crystal & symmetry & method & result \\
\hline
orthorhombic Ca$_2$WAl & Pmma & r2SCAN meta-GGA & ΔE$_f$ -0.1 eV/atom \\
orthorhombic TaCuSi(112) slab & Pnma & r2SCAN meta-GGA & E$_{vac}$ − E$_F$ 4.7 eV \\
tetragonal Ca$_4$SiO$_2$ & P4mm & r2SCAN meta-GGA & ΔE$_f$ -2.0 eV/atom \\
monoclinic LiSbSe$_2$ & Cm & r2SCAN meta-GGA & magnetic moment 0.0 Bohr magnetons per atom \\